r2SCAN+rVV10 gives the reaction Al* + 3 F* + 3 HNMe2(g) → Al vacancy + Al(NMe2)3(g) + 3 HF(g) at a top Al atom (originally bonded to 3 O and 3 F) on fluorinated (0001)-oriented alpha-phase Al₂O₃, fluorine areal density 15.3×10¹⁴ cm⁻² (surface area of 1.37 nm² per cell) (remark: this method missed its lab check on which materials etch; the last uptake includes an O atom's return to its site) an overall ΔE per removed atom of 8.03 eV.